Q: What does a mean-field microkinetic model on r²SCAN+rVV10//rev-vdW-DF2 (worse than guessing on published processes) give for thermal ALD of CuAl2 on Al/Cu-terminated θ-CuAl2(101) from Cu(hfac)(cod), then AlI3, then H2 (doses: 10 Pa for 2 s then 100 Pa for 10 s then 100 Pa for 10 s, with 5 s purges, cod: 1,5-cyclooctadiene, hfac: hexafluoroacetylacetonate) (remark: this model missed its lab check; the precursor already loosens a ligand as it lands; the model has no sink for the precursor's carbon, so any that stays limits growth; saturation is unsure, as dense layers rebuild the surface; no growth of CuAl2, with solid Al2O3 favoured; that may be false, as this functional puts deposition too far uphill)?
A: The net Al growth per cycle (400 °C) is 0.0075 atoms/nm² and the net Cu growth per cycle (400 °C) is 0.017 atoms/nm².